DFT results

hybrid DFT (HSE06) predicts that GaIn2AlP3Sb in Pm (+0.8% biaxial strain parallel to (001)) has an a of 7.216 Å, a lattice parameter b of 4.172 Å, a c of 7.157 Å, a D_calc of 4.429 g/cm³, a mean NN distance of 2.454 Å and a distance from phosphorus to the closest atom in its first coordination shell of 2.369 Å.
DFT (r2SCAN) gives Ti2W10Al3Cu in Fmm2 (+1.5% biaxial strain in the (001) plane) an a of 10.13 Å, a lattice parameter b of 10.14 Å, a c of 9.728 Å, a D_calc of 13.83 g/cm³, a mean NN distance of 2.552 Å and a distance from copper to the closest atom in its first coordination shell of 2.721 Å.
hybrid DFT (HSE06) gives ordered AlP0.8Sb0.2 in R3m an a of 3.960 Å, a c of 48.71 Å, a D_calc of 2.865 g/cm³, a mean NN distance of 2.391 Å, a distance from phosphorus to the closest atom in its first coordination shell of 2.363 Å and a maximum distance from P to its first-shell neighbors of 2.406 Å.
hybrid DFT (HSE06) gives KClF6 in R-3m an a of 5.423 Å, a c of 14.87 Å, a D_calc of 2.480 g/cm³ and a mean NN distance of 1.934 Å.